DFT results

Crystal  Space group  Theory  Result
C11H20Cl3GaN2  No. 2  r²SCAN+rVV10  electrons per atom (filled shells, Ga 4p) 1.0; band centre from the valence band top (filled shells, Ga 4p) -3.24 eV; electrons per atom (filled shells, C 2p) 2.9; band centre from the valence band top (filled shells, C 2p) -4.63 eV; electrons per atom (filled shells, Cl 3p) 5.5; band centre from the valence band top (filled shells, Cl 3p) -1.97 eV
Y11Ir5O28  No. 1  r2SCAN  electrons per atom (filled shells, Y 4d) 1.1; band centre from the Fermi level (filled shells, Y 4d) -3.90 eV; electrons per atom (filled shells, Ir 5d) 6.5; band centre from the Fermi level (filled shells, Ir 5d) -4.01 eV; electrons per atom (filled shells, O 2p) 4.9; band centre from the Fermi level (filled shells, O 2p) -3.67 eV
VWCrMn  F-43m  r2SCAN  electrons per atom (filled shells, Mn 3d) 5.9; band centre from the Fermi level (filled shells, Mn 3d) -2.53 eV
K3LiRhO4  No. 15  r2SCAN  electrons per atom (filled shells, K 3p) 5.9; band centre from the valence band top (filled shells, K 3p) -12.82 eV; electrons per atom (filled shells, Rh 4d) 7.0; band centre from the valence band top (filled shells, Rh 4d) -3.24 eV; electrons per atom (filled shells, O 2p) 5.1; band centre from the valence band top (filled shells, O 2p) -2.01 eV
monoclinic Li2SnO3  No. 15  r2SCAN  electrons per atom (filled shells, Sn 5s) 0.7; band centre from the valence band top (filled shells, Sn 5s) -5.63 eV; electrons per atom (filled shells, Sn 5p) 0.9; band centre from the valence band top (filled shells, Sn 5p) -3.22 eV; electrons per atom (filled shells, O 2p) 5.2; band centre from the valence band top (filled shells, O 2p) -1.60 eV
NiRuAs  No. 11  r2SCAN  electrons per atom (filled shells, As 4p) 3.5; band centre from the Fermi level (filled shells, As 4p) -5.63 eV
C11H11F3O4  No. 5  r²SCAN+rVV10  electrons per atom (filled shells, C 2p) 2.5; band centre from the valence band top (filled shells, C 2p) -5.41 eV; electrons per atom (filled shells, H 1s) 0.6; band centre from the valence band top (filled shells, H 1s) -5.86 eV; electrons per atom (filled shells, O 2p) 4.6; band centre from the valence band top (filled shells, O 2p) -4.23 eV
PuMg2H7  No. 92  r2SCAN  electrons per atom (filled shells, Pu 6d) 2.5; band centre from the valence band top (filled shells, Pu 6d) -4.84 eV; electrons per atom (filled shells, Pu 5f) 5.4; band centre from the valence band top (filled shells, Pu 5f) -1.24 eV; electrons per atom (filled shells, H 1s) 1.3; band centre from the valence band top (filled shells, H 1s) -4.78 eV